Computed values

[r²SCAN+rVV10 on rescaled PBEsol geometries] ruthenium aluminide (RuAl) (space group Pm-3m, cubic), adsorbed atomic H on the (110) surface, unreconstructed, with the step along [1-11], on the vicinal (5 4 -1) surface with terraces 10.9 Å wide, one H per 10.3 Å of step, with H at the step, bonded to 1 Ru of the step's foot and 1 Ru of the step's edge (remark: not checked against measurements; run without spin, though a magnetic state may lie lower): energy relative to the most stable terrace site = 0.18 eV
[r²SCAN+rVV10 on rescaled PBEsol geometries] ruthenium (Ru) (space group P63/mmc, hexagonal), adsorbed atomic Br on the (0001) surface, unreconstructed, with the A step (close-packed, with a square microfacet), on the vicinal (01-19) surface with terraces 10.5 Å wide on average, between A and B steps in turn, one Br per 8.1 Å of step, with Br at the step, in an hcp hollow, bonded to 2 Ru of the step's edge and 1 Ru of the terrace (remark: not checked against measurements): energy relative to the most stable terrace site = -0.06 eV